DFT results

formula	space group	functional	V/N [Å³ per atom]
Hg4ZnS5	I-4m2, No. 119	Stillinger-Weber (force field)	24